Simulation summary

Task: estimate the rev-vdW-DF2//r2SCAN+rVV10 result for hexafluorobutadiene adsorbed on hydroxylated α-Al2O3(0001), with 15.3 bridging OH per nm² (adsorbed without dissociation, 0.73/nm²) (remark: not checked against measurements).
Answer: adsorption energy, defined as E(adsorbate/surface) − E(surface) − E(free adsorbate) -0.52 eV

Task: estimate the HSE06-D3//r2SCAN+rVV10 result for AlMe3 adsorbed on amorphous Si3N4 with 4.3 NH2 and 4.3 NH per nm² (adsorbed without dissociation, 0.86/nm²) (remark: not checked against measurements; one small patch, and a learned potential made the glass; counts from the monomer, though the vapour can be largely dimers; the surface is metastable, as it has a lower form).
Answer: adsorption energy, defined as E(adsorbate/surface) − E(surface) − E(free adsorbate) -1.79 eV